PBEsol predicts that Sn2Ge8Se3S3Te4 (Amm2, no. 38) has a formation energy of -0.2 eV per atom.

HSE06 gives an iridium-for-titanium substitution (Ir_Ti) in orthorhombic BaTiO3 (1 in 6) (remark: doubtful) a calculated maximum gap around the Fermi energy of 1.492 eV. Experimentally, undoped BaTiO3 (P4mm) has a band gap of 3.3 eV.

PBEsol predicts that a selenium-for-bromine substitution (Se_Br) in Ba2CN2Br2 (C2/m, no. 12) (1 in 8) has a total spin moment per cell of 1 μ_B and a largest atomic spin magnetic moment of 0.517 μ_B.

MACE-MPA-0 (machine-learned potential) gives the (1 0 0) face of BaPtAuBiSb (P2_1/m, no. 11) (9.8 Å film) a surface energy per unit area of 0.5 J/m2.